(Zn, Hf)-codoped w-GaN with Zn on 12.5% and Hf on 12.5% of cation sites (unstressed, one Ga36Zn6Hf6N48 SQS, uniform polarity inversion across the flat-layer hexagonal state) was studied in r²SCAN (remark: not checked against measurements), where its switching barrier equals 320.4 meV per formula unit, its energy of the reversed state relative to the start, with the dopants left in place equals -3.3 meV per formula unit and its spontaneous polarization (half the charge switched along c) equals 124.5 μC/cm².
Within LDA, polar orthorhombic (Pca21) ZrO2 with Ce on 6.25% of the cation sites ((111) film at 0% biaxial strain, one quasi-random Zr30Ce2O64 cell, uniform polarization reversal with the polar and spacer layers swapping roles) (remark: not checked against measurements) is found to have a switching barrier of 26.6 meV per formula unit, an energy of the reversed state relative to the start, with the dopants left in place of 0.0 meV per formula unit and a spontaneous polarization (half the charge switched along c) of 52.9 μC/cm².
Within r²SCAN, polar o-Hf0.5Zr0.5O2 co-doped on the cation sublattice with Ca (6.25%) and W (6.25%) (0 GPa, one Hf14Zr14Ca2W2O64 quasirandom supercell, lowest of the unconstrained ferroelectric switching paths found, 32 formula units) (remark: not checked against measurements) is found to have a switching barrier of 18.3 meV per formula unit.
wurtzite AlN doped with 16.7% Gd on the cation sites (unstressed, one Al40Gd8N48 SQS, uniform polarity inversion across the flat-layer hexagonal state) was studied in r²SCAN (remark: not checked against measurements), where its switching barrier equals 274.0 meV per formula unit and its energy of the reversed state relative to the start, with the dopants left in place equals 7.0 meV per formula unit.
Ta- and N-doped o-HfO2 (Pca2₁), Ta on 3.12% of cation sites and N on 1.56% of anion sites (stress-free, one Hf31TaO63N SQS, homogeneous ferroelectric reversal along the tetragonal-mediated path) was studied in HSE06 on r²SCAN+rVV10 geometries (remark: not checked against measurements), where its switching barrier equals 80.3 meV per formula unit.
Within r²SCAN+rVV10, polar orthorhombic (Pca21) Hf0.5Zr0.5O2 with Ca on 3.12% of the cation sites and compensating vacancies on 1.56% of the O sites (uniform switching through the tetragonal structure, (001) film, ε_biax = 0%, one quasirandom Zr16Hf15CaO63 cell) (remark: not checked against measurements) is found to have a switching barrier of 49.6 meV per formula unit, an energy of the reversed state relative to the start, with the dopants left in place of 17.3 meV per formula unit and a spontaneous polarization (half the charge switched along c) of 48.9 μC/cm².
polar orthorhombic (Pca21) ZrO2 with Zn on 6.25% of the cation sites and compensating vacancies on 3.12% of the O sites (fully relaxed at zero stress, one Zr30Zn2O62 special quasirandom structure, uniform switching path that exchanges the polar and spacer layers) was studied in r²SCAN+rVV10 (remark: not checked against measurements), where its switching barrier equals 27.7 meV per formula unit, its energy of the reversed state relative to the start, with the dopants left in place equals 24.1 meV per formula unit and its spontaneous polarization (half the charge switched along c) equals 43.2 μC/cm².
HfO2:Si (Pca2₁, Si on 6.25% of cation sites) (stress-free, one Hf30Si2O64 SQS, homogeneous ferroelectric reversal along the tetragonal-mediated path) was studied in LDA (remark: not checked against measurements; the tetragonal structure is distorted), where its switching barrier equals 39.9 meV per formula unit, its energy of the reversed state relative to the start, with the dopants left in place equals 11.3 meV per formula unit and its spontaneous polarization (half the charge switched along c) equals 47.1 μC/cm².
wurtzite AlN with La on 25% of the cation sites (stress-free, one quasi-random Al36La12N48 cell, uniform polarization reversal through the layered hexagonal structure) was studied in LDA (remark: not checked against measurements), where its switching barrier equals 272.8 meV per formula unit, its energy of the reversed state relative to the start, with the dopants left in place equals 17.3 meV per formula unit and its spontaneous polarization (half the charge switched along c) equals 116.7 μC/cm².
Within PBEsol, polar orthorhombic (Pca21) Hf0.5Zr0.5O2 with Y on 6.25% of the cation sites, Ce on 3.12% of the cation sites and compensating vacancies on 1.56% of the O sites (stress-free, one quasi-random Zr15Hf14Y2CeO63 cell, uniform polarization reversal with the polar and spacer layers swapping roles) (remark: not checked against measurements) is found to have a switching barrier of 42.3 meV per formula unit, an energy of the reversed state relative to the start, with the dopants left in place of 20.2 meV per formula unit and a spontaneous polarization (half the charge switched along c) of 46.6 μC/cm².
wurtzite GaN with Be on 12.5% of the cation sites and compensating vacancies on 4.17% of the N sites (stress-free, one quasi-random Ga42Be6N46 cell, uniform polarization reversal through the layered hexagonal structure) was studied in r²SCAN (remark: not checked against measurements), where its switching barrier equals 452.8 meV per formula unit, its energy of the reversed state relative to the start, with the dopants left in place equals 28.2 meV per formula unit and its spontaneous polarization (half the charge switched along c) equals 128.5 μC/cm².
Within r²SCAN+rVV10, wurtzite GaN with Sc on 16.7% of the cation sites (stress-free, one quasi-random Ga40Sc8N48 cell, lowest unconstrained path found for polarization reversal in 48 formula units) (remark: not checked against measurements) is found to have a switching barrier of 103.2 meV per formula unit.
Within r²SCAN+rVV10, polar orthorhombic (Pca2_1) Hf0.5Zr0.5O2, W on 12.5% of cation sites, compensating cation vacancies on 6.25% of cation sites (0 GPa, one Zr14Hf12W4O64 quasirandom supercell, lowest of the unconstrained ferroelectric switching paths found, 32 formula units) (remark: not checked against measurements; the polar phase is strongly distorted) is found to have a switching barrier of 45.7 meV per formula unit.
polar orthorhombic (Pca21) ZrO2 with Sr on 3.12% of the cation sites and compensating vacancies on 1.56% of the O sites ((111) film, -3% biaxial strain, one Zr31SrO63 SQS, lowest-barrier unconstrained switching path found, 32 f.u.) was studied in PBEsol (remark: not checked against measurements; the path passes a structure below both polar states), where its switching barrier equals 18.0 meV per formula unit.
Within PBEsol, (Mg, Si)-codoped w-GaN with Mg on 8.33% and Si on 8.33% of cation sites (unstressed, one Ga40Mg4Si4N48 SQS, uniform polarity inversion across the flat-layer hexagonal state) (remark: not checked against measurements) is found to have a switching barrier of 414.3 meV per formula unit, an energy of the reversed state relative to the start, with the dopants left in place of 2.1 meV per formula unit and a spontaneous polarization (half the charge switched along c) of 134.5 μC/cm².
polar orthorhombic (Pca21) Hf0.5Zr0.5O2 with Ti on 6.25% of the cation sites ((001) film at -1% biaxial strain, one quasi-random Hf15Zr15Ti2O64 cell, uniform polarization reversal with oxygen crossing the cation planes, through Pbcm) was studied in HSE06 on r²SCAN+rVV10 geometries (remark: not checked against measurements), where its switching barrier equals 158.1 meV per formula unit.
wurtzite Al0.67Sc0.33N doped with 16.7% La on the cation sites ((0001) film, +1% biaxial strain, one Al24Sc16La8N48 SQS, lowest-barrier unconstrained switching path found, 48 f.u.) was studied in r²SCAN+rVV10 (remark: not checked against measurements), where its switching barrier equals 29.7 meV per formula unit.
polar orthorhombic (Pca21) ZrO2 with Gd on 6.25% of the cation sites and F on 3.12% of the anion sites (stress-free, one quasi-random Zr30Gd2O62F2 cell, uniform polarization reversal with the polar and spacer layers swapping roles) was studied in PBEsol (remark: not checked against measurements), where its switching barrier equals 48.1 meV per formula unit, its energy of the reversed state relative to the start, with the dopants left in place equals 30.5 meV per formula unit and its spontaneous polarization (half the charge switched along c) equals 50.3 μC/cm².
Within r²SCAN+rVV10, wurtzite GaN with Gd on 33.3% of the cation sites (stress-free, one quasi-random Ga32Gd16N48 cell, uniform polarization reversal through the layered hexagonal structure) (remark: not checked against measurements) is found to have a switching barrier of 277.5 meV per formula unit and an energy of the reversed state relative to the start, with the dopants left in place of 0.9 meV per formula unit.
polar orthorhombic (Pca21) HfO2 with Sm on 6.25% of the cation sites and compensating vacancies on 1.56% of the O sites (σ = 0, Hf30Sm2O63 SQS (one configuration), homogeneous P reversal through Pbcm, O anions traversing the metal planes) was studied in r²SCAN (remark: not checked against measurements), where its switching barrier equals 168.8 meV per formula unit, its energy of the reversed state relative to the start, with the dopants left in place equals 4.5 meV per formula unit and its spontaneous polarization (half the charge switched along c) equals 68.2 μC/cm².
Within LDA, wurtzite AlN doped with 8.33% In on the cation sites (biaxially strained (+1%) (0001) film, single Al44In4N48 SQS, coherent polarization reversal through the layered hexagonal phase) (remark: not checked against measurements) is found to have a switching barrier of 371.9 meV per formula unit, an energy of the reversed state relative to the start, with the dopants left in place of 0.0 meV per formula unit and a spontaneous polarization (half the charge switched along c) of 129.0 μC/cm².
Within HSE06 on r²SCAN+rVV10 geometries, ZrO2:Ge (Pca2₁, Ge on 6.25% of cation sites) (uniform switching through the tetragonal structure, (111) film, ε_biax = +1%, one quasirandom Zr30Ge2O64 cell) (remark: not checked against measurements) is found to have a switching barrier of 17.5 meV per formula unit.
Within PBEsol, wurtzite AlN doped with 41.7% Sc on the cation sites ((0001) film, -3% biaxial strain, one Al28Sc20N48 SQS, lowest-barrier unconstrained switching path found, 48 f.u.) (remark: not checked against measurements) is found to have a switching barrier of 65.9 meV per formula unit.
polar orthorhombic (Pca21) HfO2 with Al on 6.25% of the cation sites and compensating vacancies on 1.56% of the O sites ((111) film at 0% biaxial strain, one quasi-random Hf30Al2O63 cell, uniform polarization reversal with the polar and spacer layers swapping roles) was studied in r²SCAN (remark: not checked against measurements; another path to the same state is lower), where its switching barrier equals 42.7 meV per formula unit.